First-principles data

## (010) Hf7Rh2B11 surface (space group Cmcm, No. 63)
r2SCAN results
E_ads(O) from r2SCAN: -1.14 eV

## Ni7B3 (space group P63mc, No. 186), slab: large
r2SCAN results
remark: −1.16 eV on another face
E_ads(O) from r2SCAN: -0.85 eV

## (0001) 1T-IrTe2 surface, slab: large
r2SCAN results
E_ads(O) from r2SCAN: 1.89 eV
OOH adsorption energy (r2SCAN): 4.13 eV
E_ads(O) − E_ads(OOH) (r²SCAN): -2.24 eV

## (0001) LiSc3Sb2Te2 surface (space group R-3m, No. 166), slab: large
r2SCAN results
E_ads(O) from r2SCAN: 0.63 eV

## (2-1-12) Tl2Sc6Sb3Te6 surface (space group P-31m, No. 162), slab: large
r2SCAN results
E_ads(O) from r2SCAN: -0.49 eV

## (010) TlCoRhO4 surface (space group Pmmn, No. 59)
r2SCAN results
E_ads(O) from r2SCAN: 3.61 eV

## (0001) NaSc2Ti4Nb4N11 surface (space group P-3m1, No. 164), slab: large
r2SCAN results
E_ads(O) from r2SCAN: 1.20 eV

## (110) alpha′-FeCo surface, slab: large
r2SCAN results
E_ads(O) from r2SCAN: -0.87 eV

## (001) LiPd3O4 surface (space group Pmmm, No. 47)
r2SCAN results
E_ads(O) from r2SCAN: 3.58 eV

## (001) Fe7Al surface (space group I4/mmm, No. 139)
r2SCAN results
E_ads(O) from r2SCAN: -1.19 eV

## (0001) Mn2Os3Si surface (space group P-62m, No. 189)
r2SCAN results
E_ads(O) from r2SCAN: -1.00 eV
E_ads(N) from r2SCAN: -1.34 eV
E_ads(N) − E_ads(O) (r2SCAN): -0.34 eV

## Co4Ni16OsPt19 (space group I-4), (121) surface
r2SCAN results
E_ads(O) from r2SCAN: -0.36 eV
E_ads(N) from r2SCAN: -0.92 eV
E_ads(N) − E_ads(O) (r2SCAN): -0.56 eV

## Mn3As (space group Cmcm), (010) surface, slab: large
r2SCAN results
E_ads(O) from r2SCAN: 1.13 eV

## (10-10) Ru2Ir3B3 surface (space group P63/mmc, No. 194), slab: large
r2SCAN results
E_ads(O) from r2SCAN: -0.57 eV

## CsTi8Ta8C8P4Se8 (space group P-6m2), (0001) surface, slab: large
r2SCAN results
E_ads(O) from r2SCAN: 2.34 eV

## (100) Co2RhPt surface (space group P2/m, No. 10), slab: large
r2SCAN results
E_ads(O) from r2SCAN: -0.09 eV

## KTa8C4Se8 (space group P-3m1), (0001) surface, slab: large
r2SCAN results
E_ads(O) from r2SCAN: 2.37 eV

## (111) gamma′-TaCo3 surface
r2SCAN results
E_ads(O) from r2SCAN: -1.28 eV

## (010) Co5Ni2Pt5 surface (space group P21/m, No. 11)
r2SCAN results
E_ads(O) from r2SCAN: 0.73 eV

## (0001) Ni3Te4 surface (space group P-3m1, No. 164), slab: large
r2SCAN results
E_ads(O) from r2SCAN: 1.71 eV
OOH adsorption energy (r2SCAN): 4.49 eV
E_ads(O) − E_ads(OOH) (r²SCAN): -2.77 eV

## (100) Fe5Ge2B surface (space group I4/mcm, No. 140)
r2SCAN results
E_ads(O) from r2SCAN: -0.49 eV

## Rh2CoGe (space group Fm-3m), (110) surface, slab: large
r2SCAN results
E_ads(O) from r2SCAN: 0.57 eV

## (131) MnNi2Pt3 surface (space group Cmmm, No. 65)
r2SCAN results
E_ads(O) from r2SCAN: 0.30 eV

## (0001) Co8Ir15Zn9 surface (space group P3m1, No. 156)
r2SCAN results
E_ads(O) from r2SCAN: 0.11 eV
E_ads(N) from r2SCAN: -0.73 eV
E_ads(N) − E_ads(O) (r2SCAN): -0.84 eV